DFT results

* AlInAs2 (001) [zincblende (100)] deposited on MgO (100): r2SCAN+rVV10 work of interfacial separation 0.658 J m⁻², smallest cross-interface atomic separation 2.29 Å, interface dipole potential 1.35 eV
* Pmn21 Ag3PS4(100) on Fddd Sc2Te3(001): r2SCAN+rVV10 work of interfacial separation 0.514 J m⁻², smallest cross-interface atomic separation 2.63 Å, interface dipole potential -0.806 eV
* CaNb2O6 (100) deposited on monoclinic HfZrO4 (102) [ferroelectric hafnia (210)]: r2SCAN+rVV10 work of interfacial separation 1.82 J m⁻², smallest cross-interface atomic separation 2.13 Å, interface dipole potential -3.67 eV
* P63/mmc Mg(0001) on I-42d ZnGeP2(100), fit 3: r2SCAN+rVV10 (remark: this method failed a lab check: work of separation) work of interfacial separation 1.15 J m⁻²
* La2Si2O7 (011) deposited on TiO2 (112) [I41/amd]: r2SCAN+rVV10 work of interfacial separation 0.705 J m⁻², smallest cross-interface atomic separation 2.08 Å, interface dipole potential -1.95 eV
* Mg (10-10) deposited on GaF3 (01-12): r2SCAN+rVV10 (remark: this method failed a lab check: work of separation) work of interfacial separation 1.82 J m⁻²
* P4/nmm LaCuOSe(100) on P4/nmm SrHBr(001): r2SCAN+rVV10 work of interfacial separation 0.395 J m⁻², smallest cross-interface atomic separation 3.33 Å, interface dipole potential -0.193 eV
* SrNb2O6 (010) deposited on SrTiO3 (110): r2SCAN+rVV10 work of interfacial separation 2.08 J m⁻², smallest cross-interface atomic separation 2.01 Å, interface dipole potential -0.167 eV
* HfSe2 (0001) deposited on trigonal La2O3 (0001), coincidence cell 2: r2SCAN+rVV10 work of interfacial separation 0.311 J m⁻², smallest cross-interface atomic separation 3.05 Å, interface dipole potential 0.0201 eV
* K (110)/Ta2C (01−11): r2SCAN+rVV10 work of separation (WoS) 0.940 J m⁻², interfacial work of adhesion (bounded above by 2γ of the metal) 0.265 J m⁻², contact angle 0 deg, interlayer distance at the interface 2.95 Å
* Fm-3m Ag(111) on F-43m TmNiSb(110): r2SCAN+rVV10 (remark: this method failed a lab check: work of separation) work of interfacial separation 1.85 J m⁻²
* SiGe (110) deposited on AlN (11-20): r2SCAN+rVV10 work of interfacial separation 1.95 J m⁻², smallest cross-interface atomic separation 1.79 Å, interface dipole potential 1.42 eV